Calculated properties

| crystal | symmetry | case | functional | result |
|---|---|---|---|---|
| Si5Ge7N16 | P1 | neutral N vacancy (site 16 of 16), 28-atom cell, from the pure elements | MACE-MPA-0 (machine-learned potential) | E_form 3.0 eV |
| VMoN2 | P-6m2 | (11-20) surface, 4.2 Å film | DFT (r2SCAN) | density of states N(E) averaged over approximately EF ± 0.2 eV 0.586 states/eV per atom |
| trigonal SrCdZnAs₂ | P3m1 | - | DFT (PBEsol) | K0 56 GPa |
| zinc-blende CdO | - | (110) surface, film thickness 3.6 Å | PBE+D3 | ionization potential (IP) 5.6 eV |